With r2SCAN+rVV10, we obtain for a Pd3Sn(111)/Sb2Te3(0001) stack a shortest interfacial contact distance of 2.64 angstrom and an interface dipole of 0.338 eV.